Calculated properties

[r2SCAN] hexagonal YMgZn [P6̄2m, No. 189]: theoretical density = 4.38 g/cm³, decomposition energy ΔEd (compound minus competing phases) = -20 meV per atom, cohesive energy Ec = 2.76 eV per atom, total DOS at the Fermi energy = 0.70 per eV per atom